DFT results

With HSE06, we obtain for an O vacancy decorated with SH near the interface of amorphous SiO2 on amorphous InGaZnO4 (z = 0.8 Å into amorphous InGaZnO4, with z = 0 at interface 1) (remark: one site in one model; the passivant doesn't stay bonded at the defect; this method missed its lab check) a Fermi contact coupling of 33S at the atom carrying the most spin, charge state +2 of 1.7 MHz. With HSE06, we obtain for a regular C-C bond with an added S atom near the SiO2/polar-face 4H-SiC interface (model 4) (interface 1 (SiO2 on the silicon face, (0001), of 4H-SiC), 1.1 Å into the 4H-SiC) (remark: one site in one model; the defect moves or rebonds away from this site; this method missed its lab check) a Fermi contact coupling of 33S at the atom carrying the most spin, charge state +1 of 29.3 MHz.